Simulation summary

Within PET-OMat-S+D3(BJ) (machine-learned potential), Zn₄P₂IBr (P3m1) (superlattice with 1/1 periodicity) is found to have a polycrystalline shear modulus in the Voigt-Reuss-Hill approximation of 11.71 GPa, an isotropic Young's modulus in the Voigt–Reuss–Hill (VRH) scheme of 31.49 GPa, an elastic constant C11 of 91.00 GPa, an elastic constant C12 of 42.10 GPa, an elastic constant C13 of 9.80 GPa and an elastic constant C33 of 39.14 GPa.
Within SevenNet-l3i5 (machine-learned potential), AuNaO (Cmme) is found to have a polycrystalline shear modulus in the Voigt-Reuss-Hill approximation of 6.12 GPa, an isotropic Young's modulus in the Voigt–Reuss–Hill (VRH) scheme of 17.50 GPa, a highest Γ-point phonon frequency of the simulation cell of 599.2 cm^-1, a Poisson's ratio from the Hill-averaged bulk and shear moduli of 0.430, a longitudinal acoustic velocity (polycrystalline average) of 2.729 km/s and a transverse elastic wave velocity in the polycrystal of 0.959 km/s.
Ni₂Co₂SiGe₃ (Pm) (superlattice with 1/1 periodicity) was studied in MACE-MPA-0 (machine-learned potential), where its polycrystalline shear modulus in the Voigt-Reuss-Hill approximation equals 67.23 GPa, its isotropic Young's modulus in the Voigt–Reuss–Hill (VRH) scheme equals 175.8 GPa, its highest Γ-point phonon frequency of the simulation cell equals 329.3 cm^-1, its Poisson's ratio from the Hill-averaged bulk and shear moduli equals 0.307, its longitudinal acoustic velocity (polycrystalline average) equals 5.619 km/s and its transverse elastic wave velocity in the polycrystal equals 2.962 km/s.
Within MACE-MPA-0 (machine-learned potential), Hf₄CN (I4̄m2) is found to have a polycrystalline shear modulus in the Voigt-Reuss-Hill approximation of 90.70 GPa, an isotropic Young's modulus in the Voigt–Reuss–Hill (VRH) scheme of 231.1 GPa, an elastic constant C11 of 321.9 GPa, an elastic constant C12 of 117.0 GPa, an elastic constant C13 of 114.5 GPa and an elastic constant C33 of 221.5 GPa.
Mo₄Nb₂WNi (P4/mmm) (superlattice with 1/1 periodicity) was studied in PET-OMat-S (machine-learned potential), where its polycrystalline shear modulus in the Voigt-Reuss-Hill approximation equals 75.42 GPa and its isotropic Young's modulus in the Voigt–Reuss–Hill (VRH) scheme equals 202.7 GPa.
Within SevenNet-l3i5+D3(BJ) (machine-learned potential), SnTiSe₂S₂ (P3m1) (superlattice with 2/2 periodicity) is found to have a polycrystalline shear modulus in the Voigt-Reuss-Hill approximation of 18.32 GPa, an isotropic Young's modulus in the Voigt–Reuss–Hill (VRH) scheme of 47.73 GPa, an elastic constant C11 of 108.8 GPa, an elastic constant C12 of 39.36 GPa, an elastic constant C13 of 18.24 GPa and an elastic constant C33 of 41.95 GPa.
cubic BaCl₂ was studied in DFT-r2SCAN, where its polycrystalline shear modulus in the Voigt-Reuss-Hill approximation equals 13.00 GPa, its isotropic Young's modulus in the Voigt–Reuss–Hill (VRH) scheme equals 34.40 GPa, its elastic constant C11 equals 55.71 GPa, its elastic constant C12 equals 20.73 GPa, its elastic constant C44 equals 10.64 GPa and its Poisson's ratio from the Hill-averaged bulk and shear moduli equals 0.323.
HgZnCd₂Se₂Te₂ (Pc) (superlattice with 2/2 periodicity) was studied in Stillinger-Weber (force field), where its polycrystalline shear modulus in the Voigt-Reuss-Hill approximation equals 23.63 GPa, its isotropic Young's modulus in the Voigt–Reuss–Hill (VRH) scheme equals 61.56 GPa, its Poisson's ratio from the Hill-averaged bulk and shear moduli equals 0.303, its longitudinal acoustic velocity (polycrystalline average) equals 3.612 km/s, its transverse elastic wave velocity in the polycrystal equals 1.921 km/s and its elastic Debye temperature θ_D equals 207.3 K.
Within PET-MAD-S 1.6 (machine-learned potential), VSiC2 (P63mc) is found to have a polycrystalline shear modulus in the Voigt-Reuss-Hill approximation of 91.43 GPa, an isotropic Young's modulus in the Voigt–Reuss–Hill (VRH) scheme of 240.7 GPa, an elastic constant C11 of 366.8 GPa, an elastic constant C12 of 108.4 GPa, an elastic constant C13 of 174.0 GPa and an elastic constant C33 of 317.7 GPa.
InAlGa₂As₂Sb₂ (Pm) (superlattice with 1/1 periodicity) was studied in PET-OMAD-S (machine-learned potential), where its polycrystalline shear modulus in the Voigt-Reuss-Hill approximation equals 28.17 GPa and its isotropic Young's modulus in the Voigt–Reuss–Hill (VRH) scheme equals 71.91 GPa.
Zr₃Hf₃C₂N₂ (Pm) (superlattice with 1/1 periodicity) was studied in PET-OMat-S (machine-learned potential), where its polycrystalline shear modulus in the Voigt-Reuss-Hill approximation equals 91.43 GPa and its isotropic Young's modulus in the Voigt–Reuss–Hill (VRH) scheme equals 232.2 GPa.
Ga₂In₂AsSb₃ (Pmm2) was studied in MACE-MPA-0+D3(BJ) (machine-learned potential), where its polycrystalline shear modulus in the Voigt-Reuss-Hill approximation equals 20.85 GPa, its isotropic Young's modulus in the Voigt–Reuss–Hill (VRH) scheme equals 54.92 GPa, its highest Γ-point phonon frequency of the simulation cell equals 216.2 cm^-1, its Poisson's ratio from the Hill-averaged bulk and shear moduli equals 0.317, its Vickers hardness predicted by an empirical model equals 3.148 GPa and its longitudinal acoustic velocity (polycrystalline average) equals 3.736 km/s.
Within SevenNet-l3i5+D3(BJ) (machine-learned potential), SnTiSe₄ (P3m1) is found to have a polycrystalline shear modulus in the Voigt-Reuss-Hill approximation of 14.35 GPa, an isotropic Young's modulus in the Voigt–Reuss–Hill (VRH) scheme of 37.38 GPa, an elastic constant C11 of 92.80 GPa, an elastic constant C12 of 37.41 GPa, an elastic constant C13 of 15.70 GPa and an elastic constant C33 of 26.00 GPa.
YCaRbTe₃ (Cmcm) was studied in MACE-MPA-0 (machine-learned potential), where its polycrystalline shear modulus in the Voigt-Reuss-Hill approximation equals 7.44 GPa, its isotropic Young's modulus in the Voigt–Reuss–Hill (VRH) scheme equals 19.07 GPa, its highest Γ-point phonon frequency of the simulation cell equals 227.2 cm^-1, its Poisson's ratio from the Hill-averaged bulk and shear moduli equals 0.281, its longitudinal acoustic velocity (polycrystalline average) equals 2.418 km/s and its transverse elastic wave velocity in the polycrystal equals 1.335 km/s.
Be2Fe2CoNiSi2 (P-4m2) (1 + 1 superlattice) was studied in SevenNet-0 (machine-learned potential), where its polycrystalline shear modulus in the Voigt-Reuss-Hill approximation equals 48.13 GPa and its isotropic Young's modulus in the Voigt–Reuss–Hill (VRH) scheme equals 133.4 GPa.
Within MACE-MPA-0 (machine-learned potential), HfGeSi2O8 (Pmm2) (2 + 2 superlattice) is found to have a polycrystalline shear modulus in the Voigt-Reuss-Hill approximation of 132.7 GPa, an isotropic Young's modulus in the Voigt–Reuss–Hill (VRH) scheme of 334.9 GPa, a Poisson's ratio from the Hill-averaged bulk and shear moduli of 0.262, a longitudinal acoustic velocity (polycrystalline average) of 8.081 km/s, a transverse elastic wave velocity in the polycrystal of 4.591 km/s and an elastic Debye temperature θ_D of 715.8 K.
Within PET-OMAD-S (machine-learned potential), AlGaAsSb (Pm) (1 + 1 superlattice) is found to have a polycrystalline shear modulus in the Voigt-Reuss-Hill approximation of 30.96 GPa and an isotropic Young's modulus in the Voigt–Reuss–Hill (VRH) scheme of 78.12 GPa.
IrNi (Pmmn) (superlattice with 2/2 periodicity) was studied in PET-OMat-S (machine-learned potential), where its polycrystalline shear modulus in the Voigt-Reuss-Hill approximation equals 127.3 GPa, its isotropic Young's modulus in the Voigt–Reuss–Hill (VRH) scheme equals 328.8 GPa, its Poisson's ratio from the Hill-averaged bulk and shear moduli equals 0.291, its longitudinal acoustic velocity (polycrystalline average) equals 5.152 km/s, its transverse elastic wave velocity in the polycrystal equals 2.796 km/s and its elastic Debye temperature θ_D equals 397.2 K.
Within MACE-MPA-0 (machine-learned potential), CoNi3Al8 (C2/m) is found to have a polycrystalline shear modulus in the Voigt-Reuss-Hill approximation of 48.67 GPa, an isotropic Young's modulus in the Voigt–Reuss–Hill (VRH) scheme of 126.8 GPa, a highest Γ-point phonon frequency of the simulation cell of 296.5 cm^-1, a Poisson's ratio from the Hill-averaged bulk and shear moduli of 0.302, a longitudinal acoustic velocity (polycrystalline average) of 6.460 km/s and a transverse elastic wave velocity in the polycrystal of 3.439 km/s.
Within MACE-MPA-0 (machine-learned potential), GaAlB₄N₆ (Pm) (superlattice with 1/1 periodicity) is found to have a polycrystalline shear modulus in the Voigt-Reuss-Hill approximation of 149.3 GPa, an isotropic Young's modulus in the Voigt–Reuss–Hill (VRH) scheme of 380.1 GPa, a Poisson's ratio from the Hill-averaged bulk and shear moduli of 0.273, a Vickers hardness predicted by an empirical model of 22.55 GPa, a longitudinal acoustic velocity (polycrystalline average) of 10.81 km/s and a transverse elastic wave velocity in the polycrystal of 6.040 km/s.
Within MACE-MPA-0 (machine-learned potential), Pt₂Ni₂GeSi₃ (Pm) (superlattice with 1/1 periodicity) is found to have a polycrystalline shear modulus in the Voigt-Reuss-Hill approximation of 65.46 GPa, an isotropic Young's modulus in the Voigt–Reuss–Hill (VRH) scheme of 172.8 GPa and a highest Γ-point phonon frequency of the simulation cell of 359.7 cm^-1.
InTlMg₂H₆ (P4/mmm) (superlattice with 1/1 periodicity) was studied in MACE-MPA-0 (machine-learned potential), where its polycrystalline shear modulus in the Voigt-Reuss-Hill approximation equals 22.23 GPa, its isotropic Young's modulus in the Voigt–Reuss–Hill (VRH) scheme equals 56.14 GPa, its Poisson's ratio from the Hill-averaged bulk and shear moduli equals 0.263, its longitudinal acoustic velocity (polycrystalline average) equals 3.752 km/s, its transverse elastic wave velocity in the polycrystal equals 2.129 km/s and its elastic Debye temperature θ_D equals 302.4 K.
Within SevenNet-0 (machine-learned potential), VTa₂N₃ (P6̄) is found to have a polycrystalline shear modulus in the Voigt-Reuss-Hill approximation of 56.60 GPa, an isotropic Young's modulus in the Voigt–Reuss–Hill (VRH) scheme of 158.7 GPa, an elastic constant C11 of 297.5 GPa, an elastic constant C12 of 235.2 GPa, an elastic constant C13 of 229.6 GPa and an elastic constant C33 of 523.9 GPa.
TaSiC₂ (P6₃mc) was studied in PET-OMAD-S (machine-learned potential), where its polycrystalline shear modulus in the Voigt-Reuss-Hill approximation equals 87.20 GPa, its isotropic Young's modulus in the Voigt–Reuss–Hill (VRH) scheme equals 228.8 GPa, its elastic constant C11 equals 346.9 GPa, its elastic constant C12 equals 111.2 GPa, its elastic constant C13 equals 129.7 GPa and its elastic constant C33 equals 396.0 GPa.